Compound & Symmetry & System & Method & Remark & CBM depth below vacuum [eV] \\
\hline
Ag2GeSSe2 & Cmc21 & (100) surface, 12.1 Å film & HSE & - & 4.3 \\
CaZrO3 & Cmcm & (010) surface, 15.5 Å film & HSE & - & 1.1 \\
Li2Ba2ZrS5 & C2/m & (0 1 0) slab, film thickness 8.0 Å & rVV10 & - & 2.9 \\
InAl3As3Sb & P3m1 & (11-20) surface, 6.2 Å film & GGA-PBEsol & - & 4.5 \\
perovskite CaPbO3 & - & (1 0 0) slab, film thickness 8.9 Å & HSE & - & 5.1 \\
CaY2As2 & P4/mbm & (1 0 1) slab, film thickness 10.5 Å & HSE & - & 3.0 \\
Zn2WO4 & C2/c & (0 0 1) slab, film thickness 10.8 Å & SOGGA & doubtful: the cells may differ in a second way, such as a distortion that only some of them made, so their differences needn't come from the stated change & 3.4 \\
Bi2STeI2 & Pm & two-dimensional structure, 2-layer slab & rVV10 & doubtful & 5.3 \\
HgGa4As4S & R3m & (11-20) slab, film thickness 4.0 Å & HSE & doubtful: the cells may differ in a second way, such as a distortion that only some of them made, so their differences needn't come from the stated change & 3.5 \\
La2Si2O7 & C2/m & (110) surface, 11.4 Å film & r2SCAN+D4 & - & 1.0 \\
ScIn3AlN5 & Imm2 & (100) surface, 5.1 Å film & HSE & doubtful: the cell's symmetry or starting geometry may have kept it from a lower structure & 4.3 \\
Al2SbBi & I-42d & (1 1 0) slab, film thickness 8.8 Å & r²SCAN & - & 3.9 \\
CdInSbS & R3m & (11-20) surface, 8.8 Å film & GGA-PBEsol & - & 4.0 \\
Al2S3 & - & two-dimensional structure & EV93 & - & 3.1 \\
Ge8S3Se3Te2 & Cm & sheet, 1 layer & r2SCAN+SOC & doubtful & 3.5 \\
MgCd2Cl6 & - & neutral Cl vacancy (next to 1 Cd and 2 Mg) in a sheet, 27-atom cell & GGA-PBEsol & doubtful & 4.5 \\